regular Ge-Ge bond near the nitrogen-incorporated GeO2/Ge(001) interface, 1.1 Å into the Ge from interface 2, at a site bonded to 3 Ge + 1 N | TASK (remark: one site in one model; shallow levels aren't counted) | stable charge across the gap of Ge 0.00 e